PBEsol+DMFT run on MnFe2Si [Fm-3m] finished: maximum dynamically screened moment of a d shell in the paramagnetic state = 2.668 μB, largest instantaneous d-shell magnetic moment = 3.012 μB
r2SCAN run on Ca4FeO5 [I4/m], (100) surface, 11.0 Å film finished: max. atomic spin moment ms = 3.523 μB
PET-OMat-S (machine-learned potential) run on SnHgAg2SSe3 [Cm], Au_Hg, on 1 of 4 sublattice sites finished: energy of substitution = 0.7 eV
r2SCAN run on Au2RhSc3 [P4/mmm], neutral v_Rh, 24-atom host supercell finished: near-Fermi-level density of states (DOS, window half-width ≈ 0.4 eV) = 0.701 states/eV per atom